Computed values

With r²SCAN+rVV10, we obtain for AlMe2(OiPr) adsorbed on bare β-Ga2O3(010) (undissociated, 0.73 molecules/nm²) (remark: the surface is metastable, as it has a lower form; at best metastable, as a reacted form is lower in r2SCAN+rVV10) a shortest bond from adsorbate C to surface Ga of 2.07 Å, a shortest bond from adsorbate Al to surface O of 1.78 Å, a shortest bond from adsorbate O to surface Ga of 1.89 Å, a largest change in Al-C bond length on adsorption of 0.322 Å, a largest change in Al-O bond length on adsorption of 0.292 Å and a largest change in C-O bond length on adsorption of 0.030 Å.